Computed values

hexagonal ZnSi<sub>3</sub> in P-6m2 | r²SCAN | D<sub>calc</sub> 4.325 g cm⁻³ | mean nearest-neighbour (NN) spacing 2.608 Å | unit cell dimension a 2.608 Å | unit cell dimension c 9.751 Å | avg. NN distance at the Si site (12 neighbors) 2.719 Å
hexagonal SrNi<sub>2</sub>Cu<sub>3</sub> in P6/mmm | r²SCAN | D<sub>calc</sub> 7.380 g cm⁻³ | mean nearest-neighbour (NN) spacing 2.543 Å | unit cell dimension a 5.105 Å | unit cell dimension c 3.945 Å | avg. NN distance at the Cu site (8 neighbors) 2.507 Å